DFT results

r2SCAN+rVV10 predicts that Ni2AgAl3 (space group P4/mmm, No. 123) has a calculated band gap of 0.00 eV.

PBEsol predicts that ScBi3O6 (space group P21/c, No. 14) has a calculated band gap of 2.22 eV.

RS-DDH predicts that BaMgS2O8 (space group R-3, No. 148) has a calculated band gap of 10.00 eV.

HISS gives SnTeS4 (space group Pmn21, No. 31) a calculated band gap of 1.44 eV.

r²SCAN predicts that the (110) facet of Sc4PdAg3 (space group P4/mmm, No. 123) (slab thickness = 11.8 Å) has a calculated band gap of 0.00 eV.

PBEsol gives a thin (110)-oriented layer of Ti2MoAl (~14 Å thick, outermost Ti replaced by W) a calculated band gap of 0.00 eV.

GLLB-SC gives MgGePAs (space group I212121, No. 24) a calculated band gap of 2.26 eV.

HISS predicts that a (110) film of TiRuIrAl (about 11 Å thick, with Ga for the outermost Al) has a calculated band gap of 0.00 eV.

optB88-vdW gives Cs2PbCl2Br2 (space group I4/mmm, No. 139) a calculated band gap of 2.52 eV.

HSE06 gives the (110) facet of Hf3RhCo2 (space group P4/mmm, No. 123) (slab thickness = 8.9 Å) a calculated band gap of 0.00 eV.

HSE06 gives the (101) facet of PtSe (space group P42/m, No. 84) (slab thickness = 9.6 Å) a calculated band gap of 0.89 eV.

r²SCAN predicts that the (110) facet of MgGa5 (space group C2/m, No. 12) (slab thickness = 11.0 Å) has a calculated band gap of 0.00 eV.

HSE06 predicts that Sc2PdAg (space group P4/mmm, No. 123) has a calculated band gap of 0.00 eV.

HSE06 predicts that the (100) facet of AgCu4Al2 (space group I4/mmm, No. 139) (slab thickness = 7.5 Å) has a calculated band gap of 0.00 eV.

GW (G0W0@PBEsol) predicts that the (010) surface of TlGaO2 (space group Ima2) (4.0 Å film) has a calculated band gap of 4.57 eV.

HSE12s gives Ba2AuCu (space group Fm-3m, No. 225) a calculated band gap of 0.00 eV.

SG4 predicts that the (010) facet of W4Mo4Cr (space group Fmmm, No. 69) (slab thickness = 14.0 Å) has a calculated band gap of 0.00 eV.

r²SCAN gives HfZrTi2Pd2 (space group I4/mmm, No. 139) a calculated band gap of 0.00 eV.

r2SCAN+SOC gives the (010) facet of WRh5 (space group Amm2, No. 38) (slab thickness = 8.2 Å) a calculated band gap of 0.00 eV.

PBEsol gives a thin (100)-oriented layer of FeCo4Ge (around 15 Å in thickness, indices relative to the ordered structure's axes, outermost Co exchanged for Ir) a calculated band gap of 0.00 eV.

HSE12s gives the (100) surface of LaTiGe (space group P4/nmm) (6.2 Å film) a calculated band gap of 0.00 eV.

HISS gives the (100) facet of K2AgVSe4 (space group Fddd, No. 70) (slab thickness = 7.3 Å) a calculated band gap of 0.65 eV.

HSE06 predicts that PdCo2RhO6 (space group R3, No. 146) has a calculated band gap of 1.14 eV.

HSEsol gives Cs2AuCdO (space group P21/m, No. 11) a calculated band gap of 0.00 eV.

HSE06+D3(BJ) predicts that a sheet of Sn2PtS5Se (space group Cm) (2 layers) has a calculated band gap of 2.12 eV.

PBEsol+D3(BJ) predicts that a nanosheet of CaI2 (space group R-3m, No. 166) (2-layer-thick film) has a calculated band gap of 3.83 eV. Experiment gives bulk CaI2 (P-3m1) a band gap of 6.0 eV.

optB86b-vdW gives a nanosheet of TiTe5 (space group Cmcm, No. 63) (1 ML) a calculated band gap of 0.00 eV.

HSE06 predicts that Mg2Cd4S5Te (space group Cm, No. 8) has a calculated band gap of 1.81 eV.

HSE06 predicts that AlIn2Si3C3N3 (space group P31m, No. 157) has a calculated band gap of 3.38 eV.

PBE0 predicts that Ga5NP4 (space group I-4, No. 82) has a calculated band gap of 2.97 eV.

HSE06 predicts that the (100) facet of YRhBi2 (space group P4/nmm, No. 129) (slab thickness = 9.0 Å) has a calculated band gap of 0.00 eV.

PBEsol predicts that a thin (010)-oriented layer of V2FePt3 (~11 Å slab cut parallel to {110} of the tetragonal parent structure, with Ni occupying the outermost Pt sites) (remark: doubtful) has a calculated band gap of 0.00 eV.